DFT results

Ga5AlSb4As2 [Cm] | r2SCAN | mean bond length between the Sb site and its 4 nearest neighbours: 2.643 angstrom
CoSbS3 [C2/m] | r2SCAN+rVV10 | mean bond length between the Sb site and its 4 nearest neighbours: 2.633 angstrom
ZnSb2O6 [C2/m] | r2SCAN | mean bond length between the Sb site and its 4 nearest neighbours: 1.955 angstrom
AgSi2Sb2As [Cc] | r2SCAN | mean bond length between the Sb site and its 4 nearest neighbours: 2.627 angstrom
In4GaAlSb6 [Cm] | r2SCAN | mean bond length between the Sb site and its 4 nearest neighbours: 2.783 angstrom
ordered In0.5Ga1.5Al2NSb3 [Cm] | r2SCAN | mean bond length between the Sb site and its 4 nearest neighbours: 2.677 angstrom
Ga3Al2N4Sb [Cm] | PBEsol | mean bond length between the Sb site and its 4 nearest neighbours: 2.583 angstrom